Computed values

Q: What does ωB97X-D3(BJ) give for the transition state of the gas-phase protolysis Ru(MeCp)2 + HCOOH → Ru(HCOO)(MeCp) + MeCpH (singlet path; MeCpH: 1-methylcyclopentadiene)?
A: The Ru-C distance (breaking bond) is 2.19 Å, the Ru-C Mayer bond order (breaking bond) is 2.07, the H-O distance (breaking bond) is 1.83 Å, the H-O Mayer bond order (breaking bond) is 0.08, the Ru-O distance (forming bond) is 2.95 Å and the Ru-O Mayer bond order (forming bond) is 0.15.